Computed values

orthorhombic CoB(001)/tetragonal LuVO<sub>4</sub>(110) was studied in r²SCAN+rVV10 (remark: this method failed a lab check: work of separation), where its work of interfacial separation equals 1.51 J m⁻². Within r²SCAN+rVV10 with HSE06 band edges, F-43m InSb(100) on R-3m NaTlO2(10-14) is found to have a barrier height for holes going from the film to the substrate of 2.08 eV and a barrier height for electrons going from the substrate to the film of 0.34 eV. tetragonal Ga<sub>2</sub>AsP(001) [zincblende (100)]/monoclinic As<sub>2</sub>Te<sub>3</sub>(001) was studied in r²SCAN+rVV10, where its work of interfacial separation equals 0.68 J m⁻², its minimum distance across the interface d<sub>min</sub> equals 2.42 Å and its interface dipole potential step ΔV equals 0.17 eV. Within dielectric-dependent PBE0, amorphous Sc2Si2O7 on GaN (remark: a learned potential made the glass) is found to have a computed band gap of the dielectric of 7.460 eV. Within r²SCAN+rVV10 with HSE06 band edges, rock-salt MgO(100) with a cubic Dy<sub>2</sub>O<sub>3</sub>(110) overlayer (remark: 4f levels left out) is found to have a barrier height for holes going from the film to the substrate of 0.08 eV and a barrier height for electrons going from the substrate to the film of -1.12 eV. Pt(001) on Mg-ended KMgF3(001) (cubic perovskite structure) was studied in r²SCAN+rVV10, where its film–substrate separation equals 2.59 Å. cubic AlAs(111)A with a cubic CdS(111)B overlayer, coincidence cell 3 was studied in r²SCAN+rVV10 with dielectric-dependent hybrid r²SCAN band edges (remark: not checked against measurements), where its barrier height for holes going from the film to the substrate equals -1.00 eV and its barrier height for electrons going from the substrate to the film equals -0.63 eV. Within r²SCAN+rVV10, tetragonal ZnGeP<sub>2</sub>(110)/tetragonal CuGaSe<sub>2</sub>(110) is found to have a work of separation (WoS) of 1.57 J m⁻², a closest atomic contact across the interface of 2.22 Å and an interfacial dipole shift of 0.14 eV.